Computed values

[HSE06 on r²SCAN geometries] amorphous InGaZnO4 (cooled at 270 K/ps), O atom (bonded to 2 In and 2 Zn; 3.53 Å from the defect) at an O vacancy holding one H (charge +1; as H on metal; the missing O was bonded to 1 In, 1 Ga and 1 Zn; nearest metals Ga at 1.8 Å, Zn at 1.9 Å, In at 2.2 Å, Zn at 3.2 Å and Ga at 3.2 Å) (remark: such values missed their lab check; a learned potential made the glass): oxygen-17 quadrupolar coupling C_Q = 2.34 MHz